DFT (PBEsol) predicts that the (010) surface of CeY3S6 [P21/m] (5.9 Å film) has an average nearest-neighbor distance ⟨dNN⟩ of 2.617 Å, a slab thickness between the outermost nuclei of 6.293 Å and a minimum nearest-neighbour distance of 2.506 Å.